{"compound": "TaVNb2O10", "space_group": "Cm", "system": "at 10 GPa", "method": "PET-MAD-S 1.6 (machine-learned potential)", "V/N [Å³ per atom]": 11.6}